We ran RPBE on BiSb2Te4 [R-3m] (remark: on (0001)) and found that its double layer's capacitance in RPBE is 14.4 μF/cm² and its potential of zero charge in RPBE is -0.54 V. We ran r2SCAN+U on Sr3Fe2O6 [R-3c] and found that its shear modulus is 64 GPa and its Young's modulus is 164 GPa. We ran PBEsol on Ti3Nb2B4C4 [R-3m] and found that its formation energy is -0.65 eV/atom. When a (331) slab of LiTaIr2 [Fm-3m] is calculated with r2SCAN, the surface energy is 2.79 J/m2. When WPt3 [Pmmn] is calculated with r2SCAN, the formation energy is -0.29 eV/atom. We ran r2SCAN+U on LiNi8Ga3O16 [Pm] and found that its density is 5.76 g/cm³, its energy above competing phases is 39 meV/atom and its states at Fermi level is 0.12 per eV per atom. When a (10-17) slab of NaNdSe2 [R-3m] is calculated with r2SCAN+rVV10, the surface energy is 0.57 J/m2. When ordered Li4Ba1.5Ca1.5Si2N6 [P2] is calculated with DD-r2SCANH with spin-orbit coupling, the excess of the least direct gap over the band gap by DD-r2SCANH is 0.07 eV. When CsNi10Ge6 [P4/mmm] is calculated with r2SCAN, the magnetic moment is 0.00 μB/atom. When CoTi2Se4 [C2/m] is calculated with r2SCAN, the magnetic moment is 0.00 μB/atom. We ran r2SCAN on ordered LaGe0.5Si0.5 [P21/m] and found that its formation energy is -0.86 eV/atom. When a (110) slab of MgZn2Cl6 [I212121] is calculated with r2SCAN+rVV10 (remark: perhaps lowered by a distortion), the surface energy is 0.37 J/m2. We ran the study of adsorption in HSE06 (starting from r2SCAN's structures) on a (110) slab of LiCrHfS4 [Imma] (slab: large) and found that its adsorption energy of CO by HSE06 is -0.69 eV. When La3GdO4Cl4 [Pmm2] is calculated with r2SCAN, the density is 5.65 g/cm³, the energy above competing phases is 7 meV/atom and the cohesive energy is 6.17 eV/atom. When Al4Si2C5 [P21/c] is calculated with derived from HSE06, and from the study of doping limits (r2SCAN, against HSE06's band edges), the span between the two doping limits is 0.95 eV. When LiCo2Ni2 [I4/mmm] is calculated with r2SCAN, the formation energy is 0.06 eV/atom. We ran r2SCAN+U on VSi2O6 [P-1] and found that its shear modulus is 75 GPa and its Young's modulus is 187 GPa. When CuMg30GaTi8N32 [P1] is calculated with r2SCANh, the calculated band gap is 1.88 eV. When Ti2O3F2 [Cmmm] is calculated with r2SCAN, the magnetic moment is 0.00 μB/atom. When Ge2As2S6ClF [Cm] is calculated with HSE06+D3, the formation energy is -0.52 eV/atom. We ran r2SCAN on thallium magnesium fluoride [R-3m] and found that its formation energy is -3.05 eV/atom. When NaCdInI4 [Pnma] is calculated with r2SCAN, the density is 4.81 g/cm³, the energy above competing phases is 20 meV/atom and the cohesive energy is 2.24 eV/atom. We ran r2SCAN on antiperovskite Ni3InN and found that its volume is 11.3 Å³/atom. When Cu2CdSiTe4 [Pmn21] is calculated with r2SCAN, the bulk modulus is 53 GPa.